Simulation summary

Calculations on Co3Fe2Pt (P3m1) with optB88-vdW yield an average DOS within approximately ±0.2 eV of the Fermi level of 1.125 states/eV per atom, a spin polarisation in the vicinity of the Fermi level of -70.41 % and a largest on-site spin moment of 2.703 μB.

With r2SCAN, we obtain for Ta<sub>8</sub>Hg (I4/mmm, #139) (+2.4% uniaxial strain along [110]) an average DOS within approximately ±0.2 eV of the Fermi level of 0.786 states/eV per atom, a strain-induced change in total energy of 6.598 meV per atom and an applied uniaxial stress (σ > 0 for tension) of 4.703 GPa.

Calculations on PdInF<sub>6</sub> (P-1, #2) (+1.2% uniaxial strain along [100]) with r2SCAN (remark: doubtful: the average over energy may be far from the value at the Fermi level itself, and can even change the other way) yield an average DOS within approximately ±0.2 eV of the Fermi level of 0.586 states/eV per atom.

With PBEsol, we obtain for Sc<sub>2</sub>Cu<sub>2</sub>Al (P4/mbm, #127) (remark: doubtful: the k-mesh, or the interpolation on it, may be too coarse) an average DOS within approximately ±0.2 eV of the Fermi level of 0.745 states/eV per atom.

Calculations on φ-AgIn2 (I4/mcm) (+1% uniaxial strain along [110]) with r2SCAN yield an average DOS within approximately ±0.2 eV of the Fermi level of 0.381 states/eV per atom.

Calculations on BaYPdNiO<sub>5</sub> (P4mm, #99) (at 7.5 GPa) with r2SCAN+rVV10 yield an average DOS within approximately ±0.2 eV of the Fermi level of 0.250 states/eV per atom.

Calculations on TiTe<sub>3</sub> (P2<sub>1</sub>/m, #11) (+3% uniaxial strain along [100]) with HSE06+D3(BJ) yield an average DOS within approximately ±0.2 eV of the Fermi level of 0.234 states/eV per atom.

With WC, we obtain for HfTi<sub>2</sub>C<sub>2</sub> (P6<sub>3</sub>/mmc, #194) an average DOS within approximately ±0.2 eV of the Fermi level of 0.416 states/eV per atom.

Calculations on CoPd (P4/nmm) with r2SCAN yield an average DOS within approximately ±0.2 eV of the Fermi level of 0.910 states/eV per atom, an average electron speed at the Fermi level of 3.461 10⁵ m/s, a spin polarisation in the vicinity of the Fermi level of -71.67 %, a largest on-site spin moment of 2.134 μB and an orbital contribution to the magnetic moment of the most magnetic element of 0.089 μB. When CoPd (phase not stated) is measured, the ordered moment is 1.97 μB (for Co, neutron diffraction).

Calculations on Sc<sub>4</sub>FePt (P4/mmm, #123) with PBEsol+SOC yield an average DOS within approximately ±0.2 eV of the Fermi level of 0.965 states/eV per atom.

With HSE06, we obtain for Al<sub>3</sub>Ni<sub>4</sub> (I4/mmm, #139) an average DOS within approximately ±0.2 eV of the Fermi level of 0.414 states/eV per atom.

With PBEsol, we obtain for CaAu<sub>4</sub>Ag<sub>2</sub> (I4/mmm, #139) an average DOS within approximately ±0.2 eV of the Fermi level of 0.326 states/eV per atom.

With r2SCAN, we obtain for Be2SnPbSb4 (I-4) an average DOS within approximately ±0.2 eV of the Fermi level of 0.064 states/eV per atom.

With vdW-DF-cx, we obtain for ScZnBi (I4/mmm, #139) an average DOS within approximately ±0.2 eV of the Fermi level of 0.785 states/eV per atom.

Calculations on ReNiSn (F-43m, #216) with MS-PBEl yield an average DOS within approximately ±0.2 eV of the Fermi level of 0.887 states/eV per atom, an average electron speed at the Fermi level of 2.964 10⁵ m/s, a spin polarisation in the vicinity of the Fermi level of -35.04 % and a largest on-site spin moment of 1.736 μB.

With r2SCAN, we obtain for CaPdP (P6<sub>3</sub>/mmc, #194) (+1% biaxial strain in the (10-10) plane) an average DOS within approximately ±0.2 eV of the Fermi level of 0.560 states/eV per atom, a strain-induced change in total energy of 1.640 meV per atom and an avg. in-plane stress (+ = tension) of 1.386 GPa.

Calculations on V<sub>3</sub>NbW<sub>2</sub>Ag<sub>2</sub> (Pmm2, #25) (at 3 GPa) with r2SCAN yield an average DOS within approximately ±0.2 eV of the Fermi level of 1.003 states/eV per atom.

Calculations on Cu4Zn5 (I4/mmm) (+1% biaxial strain in the (001) plane) with r2SCAN yield an average DOS within approximately ±0.2 eV of the Fermi level of 0.213 states/eV per atom and an avg. in-plane stress (+ = tension) of 0.648 GPa.

With r2SCAN, we obtain for RuZrVN<sub>2</sub> (R3m, #160) (on the lattice of RuZrNbN2) an average DOS within approximately ±0.2 eV of the Fermi level of 0.487 states/eV per atom, a spin polarisation in the vicinity of the Fermi level of 5.49 % and a largest on-site spin moment of 1.980 μB.

With PBEsol+SOC, we obtain for SrMnAl6 (P4/mmm) an average DOS within approximately ±0.2 eV of the Fermi level of 0.501 states/eV per atom, a largest on-site spin moment of 2.402 μB and a maximum absolute local orbital moment of 0.023 μB.

Calculations on Au<sub>7</sub>Ni<sub>2</sub> (P-31m, #162) with LDA yield an average DOS within approximately ±0.2 eV of the Fermi level of 0.622 states/eV per atom.

Calculations on Ca<sub>2</sub>Pd<sub>2</sub>Sn<sub>3</sub>Ge (Cm, #8) with r2SCAN yield an average DOS within approximately ±0.2 eV of the Fermi level of 0.334 states/eV per atom.

With HSE06, we obtain for CV<sub>2</sub> (P-3m1, #164) (+1% biaxial strain in the (11-20) plane) (remark: doubtful: the average over energy may be far from the value at the Fermi level itself, and can even change the other way) an average DOS within approximately ±0.2 eV of the Fermi level of 0.311 states/eV per atom.

With LDA (VWN), we obtain for Mg<sub>4</sub>Ni<sub>3</sub>In (P4/mmm, #123) an average DOS within approximately ±0.2 eV of the Fermi level of 0.457 states/eV per atom.

Calculations on Co<sub>5</sub>Pd (P-3m1, #164) with r2SCAN+SOC yield an average DOS within approximately ±0.2 eV of the Fermi level of 0.778 states/eV per atom, a largest on-site spin moment of 1.938 μB and a maximum absolute local orbital moment of 0.078 μB.

Calculations on Pb3CdSe4 (P4/mmm) (-4.5% uniaxial strain along [110], other dimensions held) with r2SCAN yield an average DOS within approximately ±0.2 eV of the Fermi level of 0.020 states/eV per atom, a strain-induced change in total energy of 26.45 meV per atom and an applied uniaxial stress (σ > 0 for tension) of -7.262 GPa.

With vdW-DF-C09, we obtain for Ca<sub>2</sub>Co<sub>3</sub>Au (R-3m, #166) an average DOS within approximately ±0.2 eV of the Fermi level of 0.850 states/eV per atom, a spin polarisation in the vicinity of the Fermi level of -52.69 % and a largest on-site spin moment of 1.282 μB.

With PBEsol, we obtain for Au<sub>2</sub>Al<sub>2</sub>C<sub>3</sub> (R3m, #160) (remark: doubtful: the average over energy may be far from the value at the Fermi level itself, and can even change the other way) an average DOS within approximately ±0.2 eV of the Fermi level of 0.416 states/eV per atom.

With r2SCAN, we obtain for RuRh (P-3m1, #164) (+1% uniaxial strain along [11-20]) an average DOS within approximately ±0.2 eV of the Fermi level of 1.167 states/eV per atom, a strain-induced change in total energy of 1.690 meV per atom and an applied uniaxial stress (σ > 0 for tension) of 4.168 GPa.

Calculations on CaCuOS (P4/nmm, #129) with WC (remark: doubtful) yield an average DOS within approximately ±0.2 eV of the Fermi level of 0.938 states/eV per atom.

Calculations on Mn4Sb2AsP (P-3m1) with PBEsol yield an average DOS within approximately ±0.2 eV of the Fermi level of 0.816 states/eV per atom, a spin polarisation in the vicinity of the Fermi level of -37.77 %, a G<sub>H</sub> of 32.42 GPa, an E<sub>VRH</sub> of 87.91 GPa, a C<sub>11</sub> of 144.2 GPa and a C<sub>12</sub> of 71.71 GPa.

With HSE06, we obtain for DyAuPd<sub>4</sub> (F-43m, #216) an average DOS within approximately ±0.2 eV of the Fermi level of 1.700 states/eV per atom, a spin polarisation in the vicinity of the Fermi level of -69.29 % and a largest on-site spin moment of 4.635 μB.